Computed values

gaseous MoMeCl, name: chloro(methyl)molybdenum
functional: ωB97M-V//ωB97X-D3(BJ)
spin multiplicity of the lowest electronic state: 5